Simulation summary

Q: What does r2SCAN give for Ni2Co [P-3m1] (elements: metals)?
A: The minimum swap energy ΔE_swap over pairs of unlike atoms is -0.01 eV.

Q: What does r2SCAN give for PdAg7 [Fm-3m]?
A: The modulus of rigidity (G) is 35 GPa and the modulus of elasticity in tension is 95 GPa.

Q: What does r2SCAN+rVV10 give for the (001) surface of SrSiO3 [P212121]?
A: The semilocal EA is 0.62 eV and the semilocal IP is 6.05 eV.

Task: estimate the r2SCAN result for CaSb2O4 [P42/mbc].
Answer: density 4.41 g/cc, energy relative to competing phases 52 meV/atom and E_coh per atom 4.62 eV/atom

Q: What does r2SCAN give for the (101) surface of In4Sn3Ta3S20 [P1]?
A: The surface energy is 0.12 J m-2.

Task: estimate the r2SCAN+rVV10 result for ordered Mg0.5Hg0.5Te [I-42d].
Answer: hydrogenic donor ionization energy E_D 11.1 meV, hydrogenic donor radius 50.7 Å and effective static dielectric constant seen by a point charge 12.8

Task: estimate the r2SCAN result for Zn23N16(20-1) [P1].
Answer: surface energy 1.04 J m-2

Task: estimate the r2SCAN result for Ga8Pd3Tb3(110) [Cmcm].
Answer: work function 4.00 eV

Task: estimate the r2SCAN result for HfAlAgSe4(110) [P4122].
Answer: VBM depth below vacuum 5.73 eV

Task: estimate the r2SCAN result for Nb8TiC6As4 [P2/m].
Answer: volume 14.0 Å³/atom

Q: What does r2SCAN give for ordered InAs0.75P0.25 [P-43m]?
A: The volume is 27.7 Å³/atom.

Q: What does r2SCAN give for CsLa12Zn6Ge5AsO13 [P21/m]?
A: The density is 6.27 g/cc, the energy relative to competing phases is 15 meV/atom and the E_coh per atom is 5.43 eV/atom.

Q: What does r2SCAN+D4 give for Sb4Te3 [R-3m]?
A: The incompressibility is 32 GPa.

Q: What does r2SCAN give for ZnLa2SrO5 [I4/mcm]?
A: The net spin moment is 0.00 μ_B/atom.

Q: What does r2SCANh give for TaTi2ScZn2O10 [Pbcm]?
A: The density is 5.29 g/cc and the energy relative to competing phases is 41 meV/atom.

Q: What does r2SCAN+rVV10 give for Nb5S8(20-1) [C2/m]?
A: The work function is 5.10 eV.